Computed values

compound, symmetry, functional, remark, highest phonon wavenumber at q = 0 (without LO–TO splitting) [1/cm]
GaAlBSb3, Cm, DFT (PBEsol), doubtful: two programs disagree under PBEsol; without LO-TO splitting, 540